DFT results

When neutral He at an interstitial site in Cu1 S3 Sc1 Sn1 (P2$_1$/m, No. 11) (36-atom cell, from the pure elements) is calculated with LDA (remark: doubtful: it includes the strain energy of another functional's geometry), the energy of formation is 0.37 eV.